Calculated properties

HF-modified Ge(100) (0.8 HF nm⁻² added to the bare p(2×2) buckled-dimer surface), recoil ejection of F from the surface, primary knock-on atom F in the topmost position, 1 F–Ge bond to the slab, directed along the normal toward vacuum, 1.28 nm² cell, 0 K
functional: DFT-r2SCAN
remark: on a coarse k-mesh that may miss the band edges
computed energy gap of the slab prior to the recoil event: 0.60 eV